DFT results

formula	space group	theory	remark	ΔE_mix vs. I4/m TiNb4C4 and I4/m TiTa4C4 [meV atom⁻¹]
TiTaNb3C4	Cm	OFR2	doubtful: it includes the strain energy of another functional's geometry	-1.706